DFT results

Formula  Space group  System  Functional  Remark  Result
normal As–As bond plus 2 extra F atoms near the interface of Al<sub>2</sub>O<sub>3</sub> with As-terminated GaAs(001)  -  1.0 Å below the upper Al<sub>2</sub>O<sub>3</sub>/As-terminated GaAs(001) interface (interface 1), in the GaAs  HISS  one site in one model; a metastable level in HSE06; the passivant doesn't stay bonded at the defect; the defect moves or rebonds away from this site; the same calculation in HSE06 missed its lab check  thermodynamic charge transition level ε(0/-1) referenced to the GaAs valence band maximum 0.60 eV
β-Si<sub>3</sub>N<sub>4</sub>(0001) functionalized with OH at 6.0/nm² and NH at 6.0/nm²  -  band of the N-H stretch of weakly hydrogen-bonded NH bonded to two Si (one mode per cell) at the reacting site after the step O-H* + SiMe3(NMe2) → O-SiMe3* + HNMe2, 1.5 nm² surface cell  PBEsol  such values missed their lab check in r2SCAN+rVV10; the product may have lower forms  harmonic frequency 3435 cm^-1
wurtzite AlN  P6<sub>3</sub>mc, #186  magnesium–zirconium complex (Mg<sub>Al</sub>–Zr<sub>Al</sub>), charge +1, spin 1/2, about Cs symmetry, nucleus: N with 4 Al at 1.89 Å, 2.89 Å from the atom with the most spin, mean of 2 alike  DD-PBE0 on HSE06 geometries  -  isotropic hyperfine parameter A<sub>iso</sub> of ¹⁴N 2.57 MHz; nitrogen-14 anisotropic hyperfine parameter (A∥ − a)/2 3.43 MHz; ¹⁴N NQCC 0.40 MHz; net unpaired spin inside the atomic Voronoi polyhedron 0.061 electrons
indium zinc oxide (amorphous, 2 In per 1 Zn)  -  Zn atom (with a share of the trapped electrons; neighbours O at 1.94, 1.94 and 2.29 Å; nearest metal In at 2.72 Å; 2.82 Å from the defect) at an O vacancy holding one H (charge -1; as H on metal; the missing O was bonded to 4 In; nearest metals In at 1.7 Å, In at 2.4 Å, In at 2.5 Å, In at 2.5 Å and Zn at 2.8 Å)  r2SCAN  not checked against measurements; a learned potential made the glass; it may ionize in a larger cell; metals trap two of the electrons, and in HSE06 such forms are almost never as stable as charge +1; includes a lasting rearrangement of the glass; without the cell's charged background, about 0.2 eV higher per unit of positive charge; with the core hole its sign may differ  initial-state Zn 1s core-level binding energy shift relative to the Zn average in the defect-free film 1.10 eV; initial-state contribution to the Zn 1s binding energy shift, referenced to the same atom with no defect present 1.07 eV
interstitial O near the interface of Al2O3 on GaN(0001)  -  3.2 Å into the GaN from interface 1, the Ga face, (0001), of GaN against Al2O3, bonded to 4 Ga at charge +2, bonded to 2 Ga + 1 N at charge 0, Fermi level at the VBM of GaN, against O2 molecules  HISS  one site in one model; includes a wider rearrangement of the stack; the defect moves or rebonds away from this site; not checked against measurements  formation energy (q = +2) -1.80 eV; formation energy (q = +1) -0.14 eV
substitutional Re on the Ta site in amorphous Ir<sub>45</sub>Ta<sub>55</sub>  -  arithmetic mean over sites  PBEsol on r2SCAN geometries  not checked against measurements; a learned potential made the glass; only 2 sites gave a value; sites were chosen for an easy hop of the host's atom  vacancy binding energy, E<sub>b</sub>, with a neighbouring Ta vacancy (positive if attractive) -0.84 eV; migration energy for exchange with a neighbouring Ta vacancy 1.00 eV
reaction HCl* + O* → OH* + Cl* on Al/Cu-terminated θ-CuAl2(101)  -  -  r2SCAN+rVV10//rev-vdW-DF2  not checked against measurements  reaction energy relative to isolated adsorbed species, without coadsorbate interactions -1.12 eV
WO<sub>2</sub>Cl<sub>2</sub> adsorbate on a tetragonal WSi<sub>2</sub>(112) slab with Si termination and a pre-existing Cl adlayer of 8.0 atoms nm⁻²  -  supercell area of 1.24 nm²  optB88-vdW//rev-vdW-DF2  the same calculation in rev-vdW-DF2 missed its lab check on clean surfaces; the surface itself rearranges; the layer rearranges into a higher form than its reference, and a lower one may exist; an adsorbed state may be short-lived; the layer has a lower arrangement that the search missed; may include a further rebuilding of the surface  adsorption energy, with more negative values meaning stronger binding -0.59 eV
wurtzite GaN  P6<sub>3</sub>mc, #186  chromium-on-gallium substitution, charge -1, spin 2, about C3v symmetry, nucleus: Cr with 4 N at 2.02 to 2.10 Å, part of the defect and with the most spin  r2SCAN on HSE06 geometries  not checked against measurements  ⁵³Cr quadrupole coupling constant -45.2 MHz
MgO  Fm-3m  Ga on Mg's site next to Sc on Mg's site, charge -1, spin 1/2, about C2v symmetry, nucleus: Ga with 6 O at 2.19 to 2.44 Å, part of the defect, 2.71 Å from the atom with the most spin  DD-PBE0 on HSE06 geometries  the isotropic part lacks core polarization  ⁶⁹Ga isotropic hyperfine coupling -611 MHz; dipolar hyperfine coupling T(⁶⁹Ga) (A∥ = A<sub>iso</sub> + 2T) -8.76 MHz
the reaction Ru(C2H5)Cp(CO)* → Ru(C2H5)(CO)* + (Cp)* on Ru(10-15)  -  -  harmonic transition-state theory on RPBE//rev-vdW-DF2  an adsorbate's ring lies on the surface, and has nearly left its metal; the barrier may be too low, as DFT didn't follow the whole path; the barrier may be far too high, as the path may not begin at the reactant's lowest pose  base-10 logarithm of the forward reaction rate constant in s⁻¹ at 200 °C 9.4; base-10 logarithm of the forward reaction rate constant in s⁻¹ at 300 °C 10.0; base-10 logarithm of the forward reaction rate constant in s⁻¹ at 400 °C 10.4
a-In–Ga–Zn–O with cation ratio In:Ga:Zn = 2:1:3  -  O atom (bonded to 2 In and 2 Zn; to 1 In and 3 Zn without the defect; 2.80 Å from the defect) at interstitial H (charge -1; as H on metal; nearest metals Zn at 1.7 Å, Zn at 1.7 Å, Zn at 2.6 Å, Zn at 2.7 Å and Zn at 3.0 Å)  LAK on r2SCAN geometries  such values missed their lab check; a learned potential made the glass; usually not the lowest form at this charge; includes a lasting rearrangement of the glass  ¹⁷O quadrupolar coupling constant C_Q 1.37 MHz
a bilayer of ZrSSe (S-Zr-Se from the bottom) on PtSe2 in AbC BaC stacking  -  sites lettered from the bottom, anions in capitals, strained to a common lattice  rev-vdW-DF2  not checked against measurements  valence band edge referenced to the upper vacuum level -5.874 eV; E<sub>CBM</sub> − E<sub>vac</sub> (top side) -5.399 eV
hydroxylated α-Al2O3(0001), with 15.3 bridging OH per nm²  -  reaction O-H* + O-AlCl2* → (O)2AlCl* + HCl (later ligand exchange; following O-H* + AlCl3 → O-AlCl2* + HCl; the grafted Al is bonded to one O and two OH of the surface), 1.37 nm² cell  transition-state theory on rev-vdW-DF2//r2SCAN+rVV10  r2SCAN+rVV10 missed its lab check on barriers; the products lie above the transition state  log10 of k in 1/s for the activated step at a temperature of 100 °C 6.8; log10 of k in 1/s for the activated step at a temperature of 200 °C 8.0; log10 of k in 1/s for the activated step at a temperature of 300 °C 8.8; log10 of k in 1/s for the activated step at a temperature of 400 °C 9.3
hexagonal La<sub>2</sub>O<sub>3</sub>  -  hafnium–oxygen complex (Hf<sub>La</sub>–O<sub>i</sub>), charge -1, C3 but nearly C3v symmetry, local vibrational mode: the highest of 4, an asymmetric Hf-O-O stretch  HSE06 at r2SCAN's lattice  its lab check passed, but had no case like this; the structure may be metastable in r2SCAN  harmonic vibrational frequency 751 cm^-1
BN  -  recoil event initiated on the boron sublattice, hexagonal BN structure, bonded to 3 N, 192-atom cell at 0 K, at r2SCAN+rVV10's lattice, kicked about 3° off [11-20], 33° from pointing at a bonded neighbour, on a line that passes 0.1 Å from the B atom 2.5 Å ahead, one trajectory after a recoil of 81 eV  r2SCAN molecular dynamics  -  distance between the recoiling atom and its original site 22.48 fs into the recoil 1.75 Å; distance between the recoiling atom and its original site 34.98 fs into the recoil 1.32 Å; distance between the recoiling atom and its original site 51.52 fs into the recoil 0.74 Å; distance between the recoiling atom and its original site 76.46 fs into the recoil 0.62 Å; distance between the recoiling atom and its original site 114.05 fs into the recoil 0.56 Å; distance between the recoiling atom and its original site 170.71 fs into the recoil 0.34 Å